First-principles data

A (101)-cut slab of SrNi4Sn2 (thickness t ≈ 8 Å) was studied in r²SCAN, where its computed band gap equals 0.0 eV.
MgHg4S3Se2 (F222) was studied in HSE06, where its computed band gap equals 0.8 eV.
a pyrite-type SiN2(110) slab (t_film = 9.4 Å) was studied in PBEsol, where its computed band gap equals 0.5 eV.
In4Al2AsSb5 (C2) was studied in HSE06, where its computed band gap equals 0.8 eV.
CaMo2O6 (C2/m) was studied in HSE06, where its computed band gap equals 2.1 eV.
Y2SSe2 (R3m) was studied in GW (G₀W₀@r2SCAN), where its computed band gap equals 3.2 eV.
Within LDA, a sheet of FeCoPI (Pmm2) (1 layer) is found to have a computed band gap of 0.0 eV.
Within HSE06, PtNiAgAl3 (P3m1) is found to have a computed band gap of 0.0 eV.
a TaW2Mo(110) slab (F-43m) (t_film = 4.5 Å) was studied in HSE06, where its computed band gap equals 0.0 eV.
Within TM, a NiAuSn6(10-10) slab (R-3) (t_film = 5.5 Å) is found to have a computed band gap of 0.0 eV.
A (100)-cut slab of Ta4W (around 7 Å thick, {210} surface in the parent cubic setting, substitutional Mo on the outermost Ta sites) was studied in WC, where its computed band gap equals 0.0 eV.
V12GeAs3 (Fm-3) was studied in PBEsol, where its computed band gap equals 0.0 eV.
a BaIrGe(001) slab (P213) (t_film = 10.1 Å) was studied in PBEsol, where its computed band gap equals 0.0 eV.
an Al3BNP3(010) slab (Cm) (t_film = 7.0 Å) was studied in HSE12, where its computed band gap equals 2.2 eV.
a La2Rh2Au(100) slab (P4/mbm) (t_film = 3.7 Å) was studied in HSE06, where its computed band gap equals 0.0 eV.
Within HSE06, a (10-10) film of Sc3Ga (about 11 Å thick, with Fe for the outermost Sc) is found to have a computed band gap of 0.0 eV.
Within optPBE-vdW, a WPt8(001) slab (I4/mmm) (t_film = 3.9 Å) is found to have a computed band gap of 0.0 eV.
A (100)-cut slab of Ag2Sn (thickness t ≈ 7 Å) was studied in HSE06, where its computed band gap equals 0.0 eV.
ZrTi2C3 (I4/mmm) was studied in BEEF-vdW, where its computed band gap equals 0.0 eV.
Within WC, TaCo (Cmcm) is found to have a computed band gap of 0.0 eV.
Within HSE06, Ni3Fe (P4/mmm) is found to have a computed band gap of 0.0 eV.
Within PBEsol+DMFT, a (001)-cut slab of FeCo6Ni2 (ca. 10 Å thick, in the ordered crystal's own setting, outermost Co sites occupied by Pt) is found to have a computed band gap of 0.0 eV.
Within HSE06, LaNiIn (P-62m) is found to have a computed band gap of 0.0 eV.
a CaCuAs(11-20) slab (P-6m2) (t_film = 8.1 Å) was studied in HSE06, where its computed band gap equals 0.5 eV.